Calculated properties

formula & space group & functional & remark & B/G ratio & vl [km/s] & sound velocity vT (shear mode) [km/s] & average acoustic velocity [km/s] & Debye characteristic temperature [K] & minimal lattice thermal conductivity (k_min) [W m-1 K-1] \\
\hline
FeHf4Ni & I422, #97 & r²SCAN & metallic, and in good metals electrons carry most of the heat & 4.39 & 3.59 & 1.50 & 1.70 & 193 & 0.53 \\
NaCaLaF6 & P3 & r²SCAN & - & 1.98 & 5.47 & 3.01 & 3.35 & 422 & 1.1 \\